Calculated properties

CuAlSSe (space group I212121) was studied in hybrid DFT (HSE06), where its computed widest band gap in the vicinity of the Fermi level equals 2.635 eV and its computed E_LUMO − E_HOMO equals 2.635 eV.